{"compound": "α-cristobalite SiO2(101) with 4.9 single silanols per nm²", "system": "band of the torsion of OH bonded to Si (one mode per cell) at the reacting site after the step O-H* + Si(nPr)(OMe)3 → O-Si(nPr)(OMe)2* + MeOH, 1.6 nm² cell", "method": "PBEsol", "remark": "not checked against measurements; the product may have lower forms; rough, from few k-points", "total in-plane IR intensity per cell (both components added) [km/mol]": 61}
{"compound": "Si(100)-(2×1):H,OH (one of each per dimer, OH at the same end of every dimer in a row)", "system": "band of the C-C stretch of CH3 bonded to C (mixed with the N-C stretch of CH2 bonded to C and N; the lower in wavenumber of 2 such; one mode per cell) at the reacting site after the step O-H* + Hf(NEtMe)4 → O-Hf(NEtMe)3* + HNEtMe, in-plane cell area of 1.2 nm²", "method": "PBEsol", "remark": "not checked against measurements; the product may have lower forms", "IR band intensity per simulation cell (electric field along the surface normal) [km/mol]": 0.0}